{"compound": "TaNb6VC4", "space_group": "No. 156", "method": "r2SCAN+SOC", "remark": "doubtful: it includes the strain energy of another functional's geometry", "E_f [eV atom⁻¹]": -0.61}
{"compound": "Mg3S2Te", "space_group": "No. 71", "method": "r2SCAN", "E_f [eV atom⁻¹]": -1.37}
{"compound": "ordered PbSe0.75Te0.25", "space_group": "No. 160", "method": "PBEsol", "E_f [eV atom⁻¹]": -0.27}
{"compound": "AgAl3P2Se2", "space_group": "No. 115", "method": "HSE06", "E_f [eV atom⁻¹]": -0.73}
{"compound": "LaCoAlGa", "space_group": "Cmc21", "method": "HSE06", "E_f [eV atom⁻¹]": -0.38}
{"compound": "Cd6HgS7", "space_group": "R3m", "method": "r2SCAN", "E_f [eV atom⁻¹]": -0.71}
{"compound": "TiTa3Si2C6", "space_group": "P3m1", "method": "MACE-MPA-0 (machine-learned potential)", "E_f [eV atom⁻¹]": -0.05}
{"compound": "ordered Hf0.25Ti0.75Se2", "space_group": "No. 12", "method": "r2SCAN", "E_f [eV atom⁻¹]": -1.23}
{"compound": "Sc4GeTe3", "space_group": "No. 221", "method": "HSE06", "remark": "doubtful: it includes the strain energy of another functional's geometry", "E_f [eV atom⁻¹]": -1.18}
{"compound": "CrMnIrNi", "space_group": "No. 47", "method": "RPA@PBEsol", "remark": "not the ground state; doubtful: it includes the strain energy of another functional's geometry", "E_f [eV atom⁻¹]": -0.08}
{"compound": "Zr2BiAs", "space_group": "No. 166", "method": "r2SCAN+rVV10", "E_f [eV atom⁻¹]": -0.88}
{"compound": "Sr8RuIrO12", "space_group": "No. 148", "method": "PBEsol", "E_f [eV atom⁻¹]": -2.41}
{"compound": "La4WSe2S", "space_group": "No. 69", "method": "SevenNet-l3i5 (machine-learned potential)", "E_f [eV atom⁻¹]": -1.08}
{"compound": "RuCuCo", "space_group": "P3m1", "method": "r2SCAN", "remark": "doubtful: it includes the strain energy of another functional's geometry", "E_f [eV atom⁻¹]": 0.19}
{"compound": "Sn2S3", "space_group": "No. 166", "method": "HSE06", "remark": "doubtful: it includes the strain energy of another functional's geometry", "E_f [eV atom⁻¹]": -0.35, "observed": "Sn2S3 (Pnma): formation enthalpy = -63 kcal/mol, or -0.546 eV/atom (298 K)"}
{"compound": "BaGe2", "space_group": "I4/mmm", "method": "r2SCAN", "E_f [eV atom⁻¹]": -0.32}
{"compound": "NaLiWO4", "space_group": "No. 82", "method": "PBEsol", "E_f [eV atom⁻¹]": -2.16}
{"compound": "Ti2Nb2Cr6CoNi", "space_group": "P2/m", "method": "HSE06", "E_f [eV atom⁻¹]": 0.57}
{"compound": "Mg2Hf2Mn", "space_group": "No. 139", "method": "PET-OMat-S (machine-learned potential)", "E_f [eV atom⁻¹]": -0.04}
{"compound": "Ca2PbO4", "space_group": "No. 139", "method": "SevenNet-l3i5 (machine-learned potential)", "E_f [eV atom⁻¹]": -1.90}
{"compound": "RhCo5", "space_group": "P-62m", "method": "MACE-MPA-0 (machine-learned potential)", "E_f [eV atom⁻¹]": 0.02}
{"compound": "CaMg", "space_group": "No. 62", "method": "r2SCAN", "E_f [eV atom⁻¹]": -0.03}
{"compound": "rutile TiO2", "space_group": "No. 136", "method": "r2SCAN+rVV10", "remark": "doubtful: it includes the strain energy of another functional's geometry", "E_f [eV atom⁻¹]": -3.39, "observed": "formation enthalpy = -944 kJ/mol (rutile, 298 K)"}
{"compound": "Fe3MnPtNi7", "space_group": "No. 47", "method": "SevenNet-0 (machine-learned potential)", "E_f [eV atom⁻¹]": -0.03}